Calculated properties

[ωB97M-V/SMD//B3LYP-D4 with 12 explicit outer waters] aqueous [Au(CH4N2S)2]⁺, linear, singlet, ligand bound by 2 S; ligand, in any protonation state: thiourea: total intrinsic atomic orbital charge on the outer waters = 0.12 e
[ωB97M-V/SMD//B3LYP-D4 with 12 explicit outer waters] aqueous [Cu(C3H4N2)(OH)(H2O)3]⁺, square pyramidal, doublet, ligand bound by 1 ring N, protonated at ring N; ligand, in any protonation state: pyrazole: total intrinsic atomic orbital charge on the outer waters = 0.18 e
[ωB97M-V/SMD//B3LYP-D4 with 12 explicit outer waters] aqueous [In(C6H4O2)(OH)(H2O)3], octahedral, singlet, ligand bound by 2 phenolic O; ligand, in any protonation state: catecholate: total intrinsic atomic orbital charge on the outer waters = 0.07 e
[ωB97M-V/SMD//B3LYP-D4 with 12 explicit outer waters] aqueous [TeO(H₃SiO₄)(OH)₄]⁻ ion, octahedral, singlet, ligand bound by 1 O, protonated at O ×3; ligand, in any protonation state: silicate: total intrinsic atomic orbital charge on the outer waters = -0.01 e
[ωB97M-V/SMD//B3LYP-D4 with 12 explicit outer waters] dication [Co(C₂H₃N₃)(H₂O)₅]²⁺ in water, octahedral, quartet, ligand bound by 1 ring N, protonated at ring N; ligand, in any protonation state: 1,2,3-triazole: total intrinsic atomic orbital charge on the outer waters = 0.47 e
[ωB97M-V/SMD//B3LYP-D4 with 12 explicit outer waters] aqueous [Ni(C9H6NO)(H2O)4]⁺, octahedral, triplet, ligand bound by 1 phenolic O and 1 ring N; ligand, in any protonation state: 8-hydroxyquinolinate: total intrinsic atomic orbital charge on the outer waters = 0.24 e
[ωB97M-V/SMD//B3LYP-D4 with 12 explicit outer waters] [WO₂(C₆H₅O)(OH)(H₂O)₂] in aqueous solution, octahedral, singlet, ligand bound by 1 phenolic O; ligand, in any protonation state: phenolate: total intrinsic atomic orbital charge on the outer waters = 0.18 e
[ωB97M-V/SMD//B3LYP-D4 with 12 explicit outer waters] [Ga(C₇H₃NO₄)(H₂O)₃]+ (solvent: water), octahedral, singlet, ligand bound by 2 carboxyl O and 1 ring N; ligand, in any protonation state: dipicolinate: total intrinsic atomic orbital charge on the outer waters = 0.32 e